Relaxed structures from a DFT study of Mn on Sn's site in SnO2 (P42/mnm)

They can include metastable forms, forms that only their symmetry keeps from distorting, and reference structures, such as a clean host or a free molecule. Many lattices were held, and may come from another functional. Learned potentials proposed many of the starting structures, and made any amorphous part.

A supercell with the defect (1 Mn, 80 O and 39 Sn atoms, net moment 3 μB), relaxed in HSE06:
120
Lattice="9.5191 -4.7596 -6.4013 -4.7596 -9.5191 6.4013 -9.5191 4.7596 -6.4013" pbc="T T T"
O 0.881 -0.884 -11.317
O 1.426 -3.281 -9.616
O -1.449 -1.445 -9.603
Sn 0 0 -9.65
O -3.27 1.44 -9.614
O -3.836 -5.686 -7.997
O -0.937 -3.843 -7.999
O 3.824 -3.832 -8.008
Sn -2.385 -2.373 -8.003
Sn 2.361 -2.378 -8.006
O -3.841 -0.914 -7.999
O 0.913 -0.919 -8.02
O -5.685 0.939 -8.009
O -3.376 -8.137 -6.402
O -1.485 -6.255 -6.401
O 3.3 -6.214 -6.401
Sn -4.758 -4.755 -6.401
Sn -0.019 -4.772 -6.401
Sn 4.751 -4.748 -6.401
O -3.304 -3.297 -6.401
O 1.44 -3.303 -6.401
O 6.197 -3.286 -6.401
O -1.459 -1.455 -6.401
O -6.223 -1.448 -6.401
Sn -4.769 0.02 -6.401
Sn 0 0 -6.401
O -8.05 1.432 -6.401
O -3.29 1.459 -6.401
O -5.64 -8.635 -4.916
O -0.927 -8.613 -4.806
O 3.845 -8.596 -4.802
Sn -7.114 -7.158 -4.816
Sn -2.413 -7.181 -4.813
Sn 2.38 -7.139 -4.801
Sn 7.173 -7.098 -4.813
O -3.836 -5.687 -4.806
O 0.914 -5.682 -4.802
O 5.687 -5.666 -4.806
O -5.671 -3.829 -4.796
O -0.936 -3.843 -4.804
O 3.824 -3.832 -4.795
Sn -7.139 -2.38 -4.8
Sn -2.385 -2.373 -4.8
Sn 2.362 -2.378 -4.797
O -8.608 -0.931 -4.796
O -3.841 -0.914 -4.803
O 0.913 -0.919 -4.783
O -5.685 0.939 -4.794
Sn -7.165 2.399 -4.816
O -1.489 -10.96 -3.213
Sn 0.001 -9.527 -3.2
Sn 4.777 -9.512 -3.201
O -3.31 -8.074 -3.202
O 1.459 -8.066 -3.203
O 6.229 -8.044 -3.214
O -6.186 -6.238 -3.215
O -1.47 -6.234 -3.214
O 3.3 -6.213 -3.203
Sn -9.518 -4.767 -3.201
Sn -4.742 -4.753 -3.201
Sn -0.018 -4.767 -3.201
Sn 4.759 -4.752 -3.2
O -8.06 -3.307 -3.199
O -3.29 -3.285 -3.187
O 1.426 -3.281 -3.186
O -10.989 -1.475 -3.187
O -6.219 -1.453 -3.199
O -1.449 -1.445 -3.2
Sn -9.537 -0.007 -3.2
Sn -4.76 0.008 -3.201
Sn 0 0 -3.153
O -3.271 1.44 -3.189
Sn 2.405 -11.918 -1.586
O 0.926 -10.458 -1.608
O -5.672 -8.601 -1.619
O -0.919 -8.605 -1.598
O 3.848 -8.588 -1.605
Sn -7.121 -7.142 -1.604
Sn -2.374 -7.146 -1.602
Sn 2.38 -7.139 -1.601
O -8.583 -5.688 -1.607
O -3.823 -5.676 -1.598
O 0.912 -5.691 -1.605
O -10.446 -3.853 -1.595
O -5.674 -3.837 -1.599
O -0.924 -3.832 -1.596
Sn -11.932 -2.421 -1.588
Sn -7.139 -2.38 -1.601
Sn 2.355 -2.361 -1.585
Sn -2.346 -2.338 -1.588
O -8.605 -0.923 -1.599
O -3.833 -0.907 -1.595
O 0.881 -0.884 -1.486
O -1.47 -10.978 0
O 3.291 -10.952 0
Sn 0.009 -9.539 0
O -3.301 -8.064 0
O 1.464 -8.071 0
O -10.956 -6.234 0
O -6.199 -6.216 0
O -1.455 -6.222 0
Sn -9.51 -4.771 0
Sn -0.002 -4.764 0
Sn -4.74 -4.747 0
O -8.059 -3.305 0
O -3.274 -3.264 0
O -1.383 -1.382 0
Mn 0 0 -0.001
O 0.926 -10.459 1.608
O -5.673 -8.601 1.619
O -0.918 -8.605 1.598
Sn -7.121 -7.141 1.604
Sn -2.374 -7.146 1.602
O -8.583 -5.687 1.607
O -3.823 -5.676 1.598
O -0.923 -3.832 1.595
O -1.489 -10.959 3.213
O -3.31 -8.074 3.202
O -6.185 -6.238 3.215
O -5.641 -8.636 4.916
